Computed values

When O-vacancy defect in an a-In-Ga-O film composition of In:Ga = 2:1 (atomic) (mean over samples) is calculated with HSE06 (relaxed in HSE06) (remark: a learned potential made the glass; not checked against measurements), the long-range migration enthalpy Em from the ground-state site, q = +2 is 1.33 eV.
We ran HSE on vacant O site in low-density amorphous InGaZnO4 (mass density 4.75 g/cm³) (168-atom sample no. 5) (remark: a learned potential made the glass; not checked against measurements; corrected for the glass's own relaxation) and found that its long-range migration enthalpy Em from the ground-state site, q = +2 is 1.47 eV.
We ran DD-PBE0 on oxygen vacancy (V_O) in a-In2O3 (180-atom sample no. 2) (remark: a learned potential made the glass; not checked against measurements; corrected for the glass's own relaxation) and found that its long-range migration enthalpy Em from the ground-state site, q = +2 is 0.99 eV.
We ran HISS on H interstitial in amorphous In-Ga-Zn-O (In:Ga:Zn = 4:1:1) (174-atom sample no. 3) (remark: a learned potential made the glass; the activation energy is too high, to judge by measurements) and found that its long-range migration enthalpy Em from the ground-state site, q = +1 is 1.47 eV.
When an O vacancy in amorphous In-Ga-Zn oxide (In:Ga:Zn = 4:2:3) (168-atom sample no. 5) is calculated with DD-PBE0 (remark: a learned potential made the glass; not checked against measurements), the long-range migration enthalpy Em from the ground-state site, q = +2 is 1.61 eV.
When missing oxygen atom in amorphous In-Ga-Zn oxide with In, Ga and Zn in the atomic ratio 5:1:3 (mean over samples) is calculated with r²SCAN (remark: a learned potential made the glass; not checked against measurements), the long-range migration enthalpy Em from the ground-state site, q = +2 is 1.38 eV.
When missing oxygen atom in amorphous In-Ga-Zn oxide with In, Ga and Zn in the atomic ratio 3:2:1 (174-atom sample no. 3) is calculated with r²SCAN (remark: a learned potential made the glass; not checked against measurements; corrected for the glass's own relaxation), the long-range migration enthalpy Em from the ground-state site, q = +2 is 1.01 eV.
We ran HISS on interstitial H in amorphous In-Ga oxide (In:Ga = 1:1) (180-atom sample no. 3) (remark: a learned potential made the glass; the activation energy is too high, to judge by measurements; the highest saddle's energy is only estimated) and found that its long-range migration enthalpy Em from the ground-state site, q = +1 is 1.48 eV.
When H interstitial in amorphous In-Ga-Zn-O (In:Ga:Zn = 3:1:1) (168-atom sample no. 6) is calculated with DD-PBE0 (remark: a learned potential made the glass; the activation energy is too high, to judge by measurements), the long-range migration enthalpy Em from the ground-state site, q = +1 is 1.45 eV.
We ran r²SCAN on interstitial H in amorphous In-Zn oxide (In:Zn = 5:1) (174-atom sample no. 3) (remark: a learned potential made the glass; the activation energy is too high, to judge by measurements; corrected for the glass's own relaxation) and found that its long-range migration enthalpy Em from the ground-state site, q = +1 is 1.16 eV.
When interstitial H in amorphous Ga-Zn-O with an Ga/Zn atomic ratio of 1/2 (156-atom sample no. 5) is calculated with r²SCAN (remark: a learned potential made the glass; the activation energy is too high, to judge by measurements), the long-range migration enthalpy Em from the ground-state site, q = +1 is 1.41 eV.
When missing oxygen atom in amorphous In-Ga-Zn oxide with In, Ga and Zn in the atomic ratio 2:1:3 (mean over samples) is calculated with r²SCAN (remark: a learned potential made the glass; not checked against measurements), the long-range migration enthalpy Em from the ground-state site, q = +2 is 1.36 eV.
When missing oxygen atom in amorphous In-Ga-Zn oxide with In, Ga and Zn in the atomic ratio 3:1:2 (168-atom sample no. 4) is calculated with DD-PBE0 (remark: a learned potential made the glass; not checked against measurements; corrected for the glass's own relaxation), the long-range migration enthalpy Em from the ground-state site, q = +2 is 1.78 eV.
When interstitial H in amorphous Ga-Zn-O with an Ga/Zn atomic ratio of 1/1 (162-atom sample no. 4) is calculated with HISS (remark: a learned potential made the glass; the activation energy is too high, to judge by measurements; the highest saddle's energy is only estimated), the long-range migration enthalpy Em from the ground-state site, q = +1 is 1.60 eV.
When interstitial H in amorphous In-Zn-O with an In/Zn atomic ratio of 1/1 (162-atom sample no. 4) is calculated with DD-PBE0 (remark: a learned potential made the glass; the activation energy is too high, to judge by measurements; corrected for the glass's own relaxation), the long-range migration enthalpy Em from the ground-state site, q = +1 is 1.50 eV.
When missing oxygen atom in amorphous In-Ga-Zn oxide with In, Ga and Zn in the atomic ratio 1:4:1 (174-atom sample no. 8) is calculated with HSE06 (relaxed in HSE06) (remark: a learned potential made the glass; not checked against measurements), the long-range migration enthalpy Em from the ground-state site, q = +2 is 1.32 eV.
When interstitial H in amorphous In-Ga-Zn oxide (In:Ga:Zn = 1:3:2) (168-atom sample no. 7) is calculated with HSE (remark: a learned potential made the glass; the activation energy is too high, to judge by measurements), the long-range migration enthalpy Em from the ground-state site, q = +1 is 1.14 eV.
When a-Ga2O3 with interstitial H (180-atom sample no. 7) is calculated with HISS (remark: a learned potential made the glass; the activation energy is too high, to judge by measurements), the long-range migration enthalpy Em from the ground-state site, q = +1 is 1.52 eV.
When H interstitial in amorphous In-Ga-Zn-O (In:Ga:Zn = 10:1:1) (177-atom sample no. 4) is calculated with r²SCAN (remark: a learned potential made the glass; the activation energy is too high, to judge by measurements), the long-range migration enthalpy Em from the ground-state site, q = +1 is 1.44 eV.
We ran HISS on interstitial H in amorphous Ga-Zn-O with an Ga/Zn atomic ratio of 1/5 (mean over samples) (remark: a learned potential made the glass; the activation energy is too high, to judge by measurements) and found that its long-range migration enthalpy Em from the ground-state site, q = +1 is 1.42 eV.
We ran r²SCAN on interstitial H in amorphous In-Zn-O with an In/Zn atomic ratio of 1/2 (156-atom sample no. 1) (remark: a learned potential made the glass; the activation energy is too high, to judge by measurements) and found that its long-range migration enthalpy Em from the ground-state site, q = +1 is 1.19 eV.
When missing oxygen atom in amorphous In-Ga-Zn oxide with In, Ga and Zn in the atomic ratio 2:1:1 (mean over samples) is calculated with r²SCAN (remark: a learned potential made the glass; not checked against measurements), the long-range migration enthalpy Em from the ground-state site, q = +2 is 1.30 eV.